Calculated properties

HSE06@PBE run on rhombohedral PbZnSSe in R3m, rhombohedral finished: calculated Eg = 1.40 eV
revPBE run on T′-La₄Ni₃O₈, +2% biaxial strain in (001), no Poisson relaxation finished: calculated Eg = 0.00 eV